PBEsol on rescaled r2SCAN geometries gives the V_Ti–Cl complex in titanium silicide Ti5Si3 (P63/mcm) (most stable of the nonequivalent Ti vacancy sites, Cl neighboring 5 Ti) (remark: not checked against measurements; includes the vacancy's move to another kind of site; a site further from the vacancy may bind it more) a binding energy of interstitial Cl to the vacancy (positive if they attract, without zero-point energy) of -0.04 eV and a binding energy of interstitial Cl to the vacancy (positive if they attract, with zero-point energy from r2SCAN) of -0.04 eV. DFT-PBEsol predicts that Mg/W co-substituted Pca2₁ HfO2 (Mg on 6.25% of cation sites, W on 6.25% of cation sites) (σ = 0, Hf28Mg2W2O64 SQS (one configuration), homogeneous P reversal through Pbcm, O anions traversing the metal planes) (remark: the same calculation in r2SCAN+rVV10 missed its lab check; real films switch at far lower fields) has an intrinsic coercive field from the path's steepest slope (forward) of 17.8 MV/cm and an intrinsic coercive field from the path's steepest slope (backward) of 17.0 MV/cm. DFT-r2SCAN gives an O atom (bonded to 1 Ga and 2 Zn; 2.62 Å from the defect) at an O vacancy (charge 0; the missing O was bonded to 1 Ga and 3 Zn; nearest metals Ga at 1.5 Å, Zn at 1.6 Å, Zn at 2.7 Å, Zn at 2.8 Å and Zn at 3.1 Å) in amorphous Ga-Zn oxide (Ga:Zn = 1:5) (remark: such values missed their lab check; a learned potential made the glass) a quadrupole coupling C_Q of ¹⁷O of 4.49 MHz and a field-gradient asymmetry η of 0.34. B3LYP-D4/C-PCM with no outer waters gives [Pd(SO4)2(H2O)2]²⁻ in aqueous solution (square planar, singlet, ligand bound by 2 sulfuryl O; ligand, in any protonation state: sulfate) a bond length from Pd to the ligand's sulfuryl O of 2.021 Å and a bond length from Pd to water of 2.065 Å. rev-vdW-DF2//r2SCAN+rVV10 gives the etch step (*Ge)2(*GeH)Ge(OH) + H2O(g) + NH3(g) → (*Ge)2Ge(OH)2 + *GeH2 + NH3(g) (H2O breaking the Ge-Ge dimer bond, with NH3 as the proton's relay) on Ge(100)-(2×1), with one H on each dimer atom (1.28 nm² cell) (remark: not checked against measurements; other bonds change too) a reaction energy (from the separated reactants to the separated products) of -0.16 eV, a reaction energy (from the separated reactants to the adsorbed products, before desorption) of -0.65 eV and a desorption energy of the gaseous product of 0.49 eV. r2SCAN ΔSCF on HSE06+D3(BJ) geometries predicts that an Al atom (bonded to 4 O at 1.87 to 1.94 Å and 1 Sn at 2.66 Å; 1.3 Å from the defect's centre; 0.6 Å into the amorphous Al2O3 from the interface) at a regular Sn-Al bond with added H (charge +1; 0.3 Å into the SnO from the interface) in a stack of a-Al2O3/SnO(001) (remark: atoms' shifts narrowly missed their lab check; one small model of the interface; the passivant doesn't stay bonded at the defect; the named bond stays whole, and another breaks; the frozen core made Al's shifts 12% off in test molecules) has a core-level Al 2p binding-energy shift (relative to the same atom without the defect) of 0.53 eV. HISS predicts that interstitial H near the interface of SiO2 on Si0.5Ge0.5(001) strained to Si (1.1 Å into the amorphous SiO2 from interface 2, bonded to 1 O at charge +1, bonded to 1 Si at charge -1, Fermi level at the VBM of Si0.5Ge0.5, against H2 molecules) (remark: one site in one model; not checked against measurements) has a formation energy (charge +1) of 0.87 eV and a formation energy (charge -1) of 1.73 eV. PBEsol (partly with r2SCAN force constants) + T-matrix and Boltzmann transport gives Si on Al's site in AlSb (F-43m) (charge -1, Si relaxed off the site, like an interstitial beside a vacancy, no free-carrier scattering, 1e20 defects/cm³) (remark: the same calculation in r2SCAN missed its lab check on dopants that give free carriers; the defect's scattering is probably a little low; from a small supercell, whose images affect the defect strongly) a lattice thermal conductivity at 300 K (with only the defect's force-constant change) of 13.6 W/(m K).